When bismuth selenide (Bi₁₀Se₃) (space group R3̄m, #166) is calculated with r²SCAN+rVV10 (remark: without scattering by electrons; metallic, and in good metals electrons carry most of the heat; the lattice part leaves out scattering by electrons, so may be too high), the Tr(κL)/3 of the isotopically pure material at 300 K (BTE, r2SCAN functional) is 1.33 W/(m·K).
We ran r²SCAN+rVV10 on Al₄SiC₄ (space group Pnma, #62) (temperature: 300, grain: 20) and found that its Tr(κL)/3 of the isotopically pure material at 300 K (BTE, r2SCAN functional) is 19.64 W/(m·K), its four-phonon (4ph) share of scattering among the phonons responsible for heat transport at 300 K from the Peierls–Boltzmann equation in r2SCAN is 5.0 % and its r2SCAN BTE mean free path Λ50 at 50% thermal conductivity accumulation at 300 K is 66.6 nm.
We ran r²SCAN+rVV10 on scandium indium sulfide (ScInS₃) (space group Fddd, #70) (temperature: 300) and found that its Tr(κL)/3 of the isotopically pure material at 300 K (BTE, r2SCAN functional) is 2.07 W/(m·K), its four-phonon (4ph) share of scattering among the phonons responsible for heat transport at 300 K from the Peierls–Boltzmann equation in r2SCAN is 8.2 % and its r2SCAN BTE mean free path Λ50 at 50% thermal conductivity accumulation at 300 K is 33.8 nm.
When GdTa7O19 (space group P-6c2) is calculated with r2SCAN meta-GGA (remark: without scattering by spins), the Tr(κL)/3 of the isotopically pure material at 300 K (BTE, r2SCAN functional) is 2.53 W/(m·K).